{"formula": "In5Pt3", "sg": "C2/m, no. 12", "xc": "r2SCAN", "modulus of rigidity (G) [GPa]": 35, "modulus of elasticity in tension [GPa]": 96}
{"formula": "SbSeSi2Zr2", "sg": "P4/nmm, no. 129", "xc": "r2SCAN", "modulus of rigidity (G) [GPa]": 85, "modulus of elasticity in tension [GPa]": 205}
{"formula": "Fe9GaGe2", "sg": "P63/mmc, no. 194", "xc": "r2SCAN", "modulus of rigidity (G) [GPa]": 50, "modulus of elasticity in tension [GPa]": 134}
{"formula": "Sc4PbBi3", "sg": "Pm-3m", "xc": "r²SCAN+rVV10", "modulus of rigidity (G) [GPa]": 30, "modulus of elasticity in tension [GPa]": 77}
{"formula": "Al3MoO6", "sg": "R32, no. 155", "xc": "r²SCAN+U", "modulus of rigidity (G) [GPa]": 139, "modulus of elasticity in tension [GPa]": 349}
{"formula": "K2ZnO2", "sg": "Ibam", "xc": "r²SCAN+rVV10", "modulus of rigidity (G) [GPa]": 15, "modulus of elasticity in tension [GPa]": 42}
{"formula": "double perovskite O6Sr2UZn", "xc": "r2SCAN", "modulus of rigidity (G) [GPa]": 46, "modulus of elasticity in tension [GPa]": 122}
{"formula": "CuTiO3", "sg": "P-1", "xc": "r²SCAN+U", "modulus of rigidity (G) [GPa]": 63, "modulus of elasticity in tension [GPa]": 163}
{"formula": "La2ZnGeO2", "sg": "P63/mmc", "xc": "r2SCAN", "modulus of rigidity (G) [GPa]": 57, "modulus of elasticity in tension [GPa]": 142}
{"formula": "CSiTi2 MAX phase", "xc": "r2SCAN", "modulus of rigidity (G) [GPa]": 129, "modulus of elasticity in tension [GPa]": 311}
{"formula": "Na2Rb", "sg": "P6/mmm, no. 191", "xc": "r2SCAN", "modulus of rigidity (G) [GPa]": 2, "modulus of elasticity in tension [GPa]": 5}
{"formula": "CaNbO3", "sg": "P-1, no. 2", "xc": "r2SCAN", "modulus of rigidity (G) [GPa]": 61, "modulus of elasticity in tension [GPa]": 159}